formula & system & method & remark & result \\
\hline
the reaction Ti(N(CH3)2)3(Cp)* → Ti(N(CH3)2)3* + (Cp)* on Si/Ti-terminated C54-TiSi2(131) (axes a < b < c) & - & harmonic transition-state theory on r2SCAN+rVV10//rev-vdW-DF2 & the same calculation in rev-vdW-DF2 missed its lab check on barriers & log10 of the site-normalized backward rate constant in s⁻¹ at unit coverages, 300 °C -13.7; base-10 logarithm of the reactive sticking coefficient at 300 °C 0.0 \\
Mg-substituted GaAlAs$_{2}$ (P-4m2, 6.25% of Al atoms replaced, dopant density 6.8×10²⁰ cm⁻³) & ordered alloy phase, periodic dopants in the neutral charge state, undoped r2SCAN lattice vectors, spin-orbit effects omitted & LAK on r2SCAN geometries & not checked against measurements & rigid-band E$_{V}$ − E$_{F}$ of the undoped host at the same hole density 0.185 eV; Fermi-level density of states N(E$_{F}$) for the same number of holes in rigid host bands 5.9e+21 per eV per cm³ \\
SiO$_{2}$(10$\bar{1}$0) face of α-quartz with a vicinal silanol density of 7.6 per nm² & reaction O-H* + InMe3 → O-InMe2* + CH4 (first ligand exchange), in-plane supercell area 1.31 nm² & transition-state theory on rev-vdW-DF2//r2SCAN+rVV10 & r2SCAN+rVV10 missed its lab check on barriers & log10 of the number of barrier crossings per second per free site from the gas at 1 Torr, 100 °C 4.0; log10 of the number of barrier crossings per second per free site from the gas at 1 Torr, 200 °C 3.0; log10 of the number of barrier crossings per second per free site from the gas at 1 Torr, 300 °C 2.4; log10 of the number of barrier crossings per second per free site from the gas at 1 Torr, 400 °C 2.0; log10 k$_{ads}$→TS (k in s⁻¹) at 100 °C 9.6; log10 k$_{ads}$→TS (k in s⁻¹) at 200 °C 10.1 \\
a-In–Ga–Zn–O with cation ratio In:Ga:Zn = 1:4:1 & O atom (bonded to 2 Ga and 1 Zn; 3.98 Å from the defect) at an O vacancy (charge 0; the missing O was bonded to 1 In and 2 Ga; nearest metals Ga at 1.3 Å, In at 1.9 Å, Ga at 2.0 Å, Zn at 3.3 Å and Ga at 3.4 Å) & r2SCAN & not checked against measurements; a learned potential made the glass; with the core hole its sign may differ & initial-state oxygen 1s core-electron binding energy minus its mean value in the film without defects 0.01 eV; initial-state O 1s core-level binding energy shift relative to the same atom in the defect-free structure -0.03 eV \\
amorphous GaZnO_x (Ga/Zn = 5/1) & O atom (bonded to 2 Ga and 1 Zn; 3.36 Å from the defect) at interstitial H (charge -1; as a hydroxyl; nearest metals Ga at 2.4 Å, Ga at 2.5 Å, Ga at 2.6 Å, Ga at 2.6 Å and Ga at 2.9 Å) & LAK on r2SCAN geometries & such values missed their lab check; a learned potential made the glass; metals trap two of the electrons; includes a lasting rearrangement of the glass & ¹⁷O quadrupole coupling C_Q (eQV_zz/h) 4.72 MHz \\
bare Cu(111) & surface Cu atom (bonded to 9 Cu, and to In of the adsorbate; 0.1 Å below the adsorbate-free surface's top heavy atom; one of 3 alike) beside intact adsorbed InCl3, coverage 1.14 per nm² & r2SCAN+rVV10 & at best metastable, as a reacted form is lower & min. Cu-Cu bond distance 2.42 Å; upper end of the Cu–Cu bond-length range 2.55 Å; Cu–In bond length to the adsorbate 2.64 Å \\
amorphous-phase InGaZnO$_{4}$ & In atom (bonded to 5 O and 1 H; to 5 O without the defect; 2.24 Å from the defect) at an O vacancy with one H 4.1 Å away (charge -1; as H on metal; the missing O was bonded to 2 Ga and 1 Zn; the metals nearest to the vacant site are In at 2.0 Å, In at 2.1 Å, In at 2.4 Å, Ga at 2.8 Å and Ga at 3.5 Å) & r2SCAN & not checked against measurements; a learned potential made the glass; it may ionize in a larger cell; metals trap two of the electrons, and in HSE06 such forms are almost never as stable as charge +1; without the cell's charged background, about 0.2 eV higher per unit of positive charge; with the core hole its sign may differ & initial-state indium 1s core-electron binding energy minus its mean value in the film without defects -0.06 eV; initial-state In 1s core-level binding energy shift relative to the same atom in the defect-free structure -0.47 eV \\
hydroxylated monoclinic ZrO2(-111), with 4.5 bridging OH per nm² & band of the Hf-Cl stretch of Cl bonded to Hf (one mode per cell) at the reacting site before the step O-HfCl3* + H2O → O-HfCl2(OH)* + HCl (earlier: HfCl4 binds at O-H and loses Cl as HCl), 1.3 nm² cell & rev-vdW-DF2 & - & average length of the bonds undergoing the stretching vibration 2.390 Å \\
otherwise H-covered Si(001)-2×1 & reaction P(SiH3)3(g) → P(SiH3)2* + SiH3* (dissociative adsorption) at neighbouring atoms of two dimers in one row (bare Si and bare Si), 2.36 nm² cell & RPBE//r2SCAN+rVV10 & r2SCAN+rVV10 missed its lab check on barriers; a lower path may exist & energy barrier measured from the adsorbed state 0.16 eV; transition-state energy relative to the separated reactants -0.22 eV; reverse activation energy 1.51 eV \\
gas-phase ion-pair formation e⁻ + AsH(NEtMe)2 → As(NEtMe)2⁺ + H⁻ + e⁻ & - & CCSD(T)//ωB97X-D3(BJ) & not checked against measurements & thermochemical threshold at 0 K 7.81 eV \\
thermal Ir ALD (CpIr(COD) + NH$_{3}$) on Ir(100) & doses: 10 Pa for 2 s then 100 Pa for 10 s, with 5 s purges, cod: 1,5-cyclooctadiene & a mean-field microkinetic model on r2SCAN+rVV10//rev-vdW-DF2 (worse than guessing on published processes) & this model missed its lab check; the model has no sink for the precursor's carbon, so any that stays limits growth; self-limited growth & net growth per cycle of iridium at a deposition temperature of 400 °C 0.24 atoms/nm² \\
single In atom adsorbed at an A-type, square-microfaceted step of Ru(0001) & - & PBEsol & the same calculation in r2SCAN+rVV10 missed its lab check on barriers & E$_{a}$ for hopping on the upper terrace 0.091 eV; hop barrier for an adatom attached at the step's foot, moving along the step 0.402 eV; hopping barrier for interlayer transport down the step, measured from the upper-edge site 0.159 eV; E$_{ES}$ (hopping), descent saddle relative to terrace saddle 0.273 eV \\
amorphous InGaO_x (In/Ga = 1/5) & O atom (of a hydroxyl; neighbours Ga at 1.87 Å (which has 4 O), Ga at 1.99 Å (5 O); H at 0.969 Å; 0.97 Å from the defect) at interstitial H (charge +1; as a hydroxyl; nearest metals Ga at 2.4 Å, Ga at 2.5 Å, Ga at 2.6 Å, Ga at 3.0 Å and Ga at 3.4 Å) & LAK on r2SCAN geometries & such values missed their lab check; a learned potential made the glass; the sign means little, as η is near 1 & ¹⁷O quadrupole coupling C_Q (eQV_zz/h) -6.92 MHz; asymmetry η$_{Q}$ of the quadrupole coupling tensor 0.95 \\
amorphous InZnO_x (In/Zn = 1/1) & O atom (bonded to 2 In and 2 Zn; 2.47 Å from the defect) at interstitial H (charge -1; as H on metal; nearest metals Zn at 1.6 Å, In at 2.0 Å, In at 2.7 Å, Zn at 2.7 Å and Zn at 2.8 Å) & LAK on r2SCAN geometries & such values missed their lab check; a learned potential made the glass; usually not the lowest form at this charge; includes a lasting rearrangement of the glass & ¹⁷O quadrupole coupling C_Q (eQV_zz/h) -1.30 MHz \\
the aqueous cleavage of the Si-O bond of SiF3-OSi(OH)3 (a cluster model of SiO2) by HF & no further explicit waters, etchant at 1 mol/L, associative path & ωB97M-V/SMD//B3LYP-D4 & this method missed its lab check; the change with temperature is unreliable & Gibbs free energy barrier at 80 °C (largest rise from the reactants or any preceding minimum) 108.0 kJ mol⁻¹; log10(k$_{Eyring}$/s⁻¹) per bond at 80 °C with 1 mol/L etchant -3.1 \\
amorphous Ga-Zn oxide (Ga:Zn = 2:1) & O atom (bonded to 3 Ga; 3.73 Å from the defect) at interstitial H (charge -1; as a hydroxyl; nearest metals Ga at 2.5 Å, Ga at 2.5 Å, Ga at 2.6 Å, Ga at 3.0 Å and Ga at 3.1 Å) & r2SCAN & such values missed their lab check; a learned potential made the glass; metals trap two of the electrons; includes a lasting rearrangement of the glass & ¹⁷O quadrupole coupling C_Q (eQV_zz/h) 5.35 MHz; asymmetry η$_{Q}$ of the quadrupole coupling tensor 0.24 \\